Computed values

When AsP₂Se₆Sn₆ in C2/m is calculated with DFT (LDA) (remark: doubtful: it includes the strain energy of another functional's geometry), the mixing enthalpy with respect to R-3m Sn₂PSe₂ and R-3m Sn₂AsSe₂ is 1.631 meV atom⁻¹.